amorphous InGaZnO4 cooled from the melt at 270 K/ps, Zn atom (neighbours O at 1.88, 1.95 and 2.05 Å; H at 1.75 Å; nearest metal Zn at 2.62 Å; 1.75 Å from the defect) at an O vacancy holding two H (charge 0; as two H on metals; the missing O was bonded to 1 In, 1 Ga and 2 Zn; nearest metals Ga at 1.8 Å, Zn at 2.0 Å, In at 2.2 Å, Zn at 2.3 Å and In at 3.6 Å) / r²SCAN (remark: such values missed their lab check; a learned potential made the glass) / ⁶⁷Zn quadrupole coupling C_Q (eQV_zz/h) 22.7 MHz / EFG asymmetry parameter η 0.80
elemental silicon (Si), substitutional copper impurity, charge 0, spin 1/2, about Cs symmetry, nucleus: Si with 3 Si at 2.32 to 2.39 Å and 1 Cu at 2.33 Å, 3.67 Å from the atom with the most spin / HSE (remark: not the lowest state that a search found; not HSE06's ground state; may be spin-contaminated; sensitive to the k-mesh; rough, as it's sensitive to the k-mesh; the isotropic part lacks core polarization) / eigenvalue of A(²⁹Si) closest to zero 82.0 MHz / intermediate-magnitude principal value of the ²⁹Si hyperfine tensor 83.1 MHz / largest-magnitude principal value of the ²⁹Si hyperfine tensor 145 MHz
P21/c monoclinic phase of ZrO2 with Zn dopants at 9.38% of cation sites and charge-neutralizing O vacancies at 4.69% of sites, stress-free, one quasi-random Zr29Zn3O61 cell / r2SCAN+rVV10 (remark: not checked against measurements) / ε∞ (mean) 4.74
β-Si3N4 (space group P63/m), C on Si's site next to O on N's site, charge -2, C1 symmetry, local vibrational mode: the 2nd highest of 2 found about its light atoms, in a phonon gap / PBEsol at r2SCAN's lattice (remark: its lab check passed, but had no case like this; may lie within the host's longitudinal optical band) / wave number within the harmonic approximation 748 1/cm
TaN(001)/a-HfO2/TaN(001) (+4.8 O/nm²), model's 8 Ta atoms bonded to six N and one Ta in the electrode in a stack / PBEsol on r2SCAN geometries (remark: atoms' shifts narrowly missed their lab check; one small model of the interface; the stack has a lower, rebuilt form) / mean initial-state Ta 4f binding energy shift relative to the electrode-interior average -0.14 eV / minimum initial-state ΔEB(Ta 4f) relative to the mean EB inside the electrode -0.33 eV / maximum Ta 4f initial-state CLS with respect to the average line position in the electrode interior 0.12 eV
one excess Co atom in hydrogenated a-SiCN at 39 at.% H, charge -1, Fermi level at mid-gap, mean over cells' lowest sites / PBEsol on r2SCAN geometries (remark: not checked against measurements; the glass is a bond-switching model; this method may prefer other sites) / heat of solution relative to bulk Co 2.41 eV / E_sol (ref. free Co atom) -3.41 eV
α-quartz SiO2 (space group P3221), Ga on Si's site next to interstitial H, charge -1, spin 1/2, about C1 symmetry, nucleus: Ga with 3 O at 1.82 to 1.93 Å, part of the defect and with the most spin / DD-PBE0 on HSE06 geometries (remark: this charge is never the stable one) / nuclear quadrupole coupling constant (NQCC) of gallium-69 20.7 MHz / N↑ − N↓ in the atom's Voronoi cell 0.575 electrons
atomic N adlayer on the Sc/Si-terminated ScSi(010) surface (c < a < b), 1.16 nm² cell / RPBE//rev-vdW-DF2 (remark: not checked against measurements; the surface itself rearranges) / integral formation energy per adsorbate at 14.6 nm⁻², referred to gaseous N2 -0.88 eV / integral formation energy per adsorbate at 15.5 nm⁻², referred to gaseous N2 -0.84 eV